DFT results

gaseous FeOCl, name: chlorooxoiron
functional: r²SCAN-D4//ωB97X-D3(BJ)
remark: the quartet is spin-contaminated, so the true gap may differ much; a ground state's spin is unsure
electronic energy of the quartet relative to the sextet: 0.55 eV

gaseous Mo(CO)(PH3)⁺, sextet, cation of: carbonyl(phosphine)molybdenum
functional: ωB97M-V//ωB97X-D3(BJ)
electronic energy of the quartet relative to the sextet: 0.35 eV

gaseous MnOCl⁺, sextet, rearranged, cation of: chlorooxomanganese
functional: B2GP-PLYP-D3(BJ)//ωB97X-D3(BJ)
remark: the quartet is spin-contaminated, so the true gap may differ much; a ground state's spin is unsure
electronic energy of the quartet relative to the sextet: 0.58 eV

gaseous Mo(OAc)2⁻, sextet, anion of: bis(acetato)molybdenum
functional: ωB97M-V//ωB97X-D3(BJ)
remark: a ground state's spin is unsure
electronic energy of the quartet relative to the sextet: -0.11 eV

gaseous MoCl(OH)⁻, sextet, anion of: chloro(hydroxo)molybdenum
functional: r²SCAN-D4//ωB97X-D3(BJ)
electronic energy of the quartet relative to the sextet: 0.67 eV

gaseous OsO⁺, sextet, cation of: osmium monoxide
functional: ωB97M-V//ωB97X-D3(BJ)
remark: a ground state's spin is unsure
electronic energy of the quartet relative to the sextet: -0.01 eV

gaseous FeI, name: iron monoiodide
functional: B2GP-PLYP-D3(BJ)//ωB97X-D3(BJ)
remark: a ground state's spin is unsure
electronic energy of the quartet relative to the sextet: 0.36 eV

gaseous NbI⁻, sextet, anion of: niobium monoiodide
functional: r²SCAN-D4//ωB97X-D3(BJ)
remark: a ground state's spin is unsure
electronic energy of the quartet relative to the sextet: 0.62 eV

gaseous Mo(C4H6)⁻, sextet, anion of: (butadiene)molybdenum
functional: r²SCAN-D4//ωB97X-D3(BJ)
remark: a ground state's spin is unsure
electronic energy of the quartet relative to the sextet: 0.01 eV

gaseous Mo(CO)(CNMe)⁺, sextet, cation of: carbonyl(methyl isocyanide)molybdenum
functional: PBE0-D3(BJ)//ωB97X-D3(BJ)
electronic energy of the quartet relative to the sextet: 0.24 eV

gaseous OsS⁺, sextet, cation of: osmium monosulfide
functional: PBE0-D3(BJ)//ωB97X-D3(BJ)
remark: a ground state's spin is unsure
electronic energy of the quartet relative to the sextet: 0.30 eV

gaseous Mo(O2CH)2⁻, sextet, rearranged, anion of: bis(formato)molybdenum
functional: PBE0-D3(BJ)//ωB97X-D3(BJ)
remark: a ground state's spin is unsure
electronic energy of the quartet relative to the sextet: 0.39 eV

gaseous Mo(NMe2), name: (dimethylamido)molybdenum
functional: ωB97M-V//ωB97X-D3(BJ)
electronic energy of the quartet relative to the sextet: 0.45 eV

gaseous MoS⁻, sextet, anion of: molybdenum monosulfide
functional: r²SCAN-D4//ωB97X-D3(BJ)
remark: the quartet is spin-contaminated, so the true gap may differ much
electronic energy of the quartet relative to the sextet: 0.69 eV

gaseous WI2⁻, sextet, anion of: tungsten diiodide
functional: r²SCAN-D4//ωB97X-D3(BJ)
electronic energy of the quartet relative to the sextet: 0.73 eV

gaseous MnMe(CO)3⁺, sextet, cation of: tricarbonyl(methyl)manganese
functional: PBE0-D3(BJ)//ωB97X-D3(BJ)
remark: a ground state's spin is unsure
electronic energy of the quartet relative to the sextet: 0.23 eV

gaseous ReBr3⁻, sextet, anion of: rhenium tribromide
functional: r²SCAN-D4//ωB97X-D3(BJ)
electronic energy of the quartet relative to the sextet: 0.22 eV

gaseous VCp⁻, sextet, anion of: (cyclopentadienyl)vanadium
functional: r²SCAN-D4//ωB97X-D3(BJ)
remark: a ground state's spin is unsure
electronic energy of the quartet relative to the sextet: 0.32 eV